First-principles data

1. ordered Cs0.5Rb0.5Au [Fm-3m, no. 225]: DFT (r2SCAN) magnetic moment 0.00 μB per atom